formula, symmetry, case, lab value, functional, result
CuTaS3, Pnma, -, -, DFT (r2SCAN), high-frequency dielectric constant 10.5; lattice contribution to the permittivity ε_latt 9.56; refractive index 3.24; birefringence 1.080; sub-bandgap reflectance 0.279; electronic polarizability volume 18.1 Å³ per formula unit
monoclinic calcium pentafluoroaluminate (CaAlF5), "P2_1/c, monoclinic", -, -, DFT (r2SCAN), mean Ca on-site force constant 157 N/m; mean Al on-site force constant 394 N/m; mean F on-site force constant 144 N/m
zinc-blende manganese monoselenide, "F-43m, cubic", -, "MnSe (Fm-3m): cohesive energy = 680 kJ/mol (heats of formation); MnSe (cubic, Fm-3m): density = 5.45 g/cm³ (298 K)", DFT (r2SCAN), energy above hull (E_hull) 0.0 meV per atom; cohesive energy of the solid 3.82 eV per atom; D_calc 4.46 g/cm³
willemite-type zinc orthogermanate, -, hole-type charge carriers, -, HSE06 + spin-orbit coupling, thermoelectric power at 900 K and a carrier density of 1e+18 cm⁻³ 838 μV/K; thermoelectric power at 900 K and a carrier density of 1e+19 cm⁻³ 640 μV/K; thermoelectric power at 900 K and a carrier density of 1e+20 cm⁻³ 441 μV/K; thermoelectric power at 900 K and a carrier density of 1e+21 cm⁻³ 242 μV/K